| crystal | space group | system | theory | remark | result |
|---|---|---|---|---|---|
| HfC | No. 225 | vacancy-mediated migration of Ir, replacing hafnium, with a hafnium-site vacancy as its partner | r²SCAN | not checked against measurements; activation energies built on it missed their lab check | 3D migration barrier 5.56 eV; energy of the highest solute–vacancy exchange transition state above the lowest-energy solute–vacancy pair 4.71 eV |
| Ta<sub>2</sub>C | No. 164 | vacancy-mediated migration of Mg, replacing tantalum, with a tantalum-site vacancy as its partner | r²SCAN | not checked against measurements; activation energies built on it missed their lab check | activation energy for migration within the (001) plane 3.76 eV; upper limit on the migration energy for diffusion in all three dimensions 6.43 eV; energy of the highest solute–vacancy exchange transition state above the lowest-energy solute–vacancy pair 2.73 eV |
| RuSi | No. 221 | vacancy-mediated migration of Ca, replacing silicon, with a silicon-site vacancy as its partner | optB86b-vdW on r²SCAN geometries | not checked against measurements; activation energies built on it missed their lab check | 3D migration barrier 2.33 eV; energy of the highest solute–vacancy exchange transition state above the lowest-energy solute–vacancy pair 2.33 eV |
| zinc-blende GaAs | F-43m | He migration by the interstitial mechanism, path: the lowest for long-range travel, charge 0 | HSE | - | migration barrier 0.66 eV |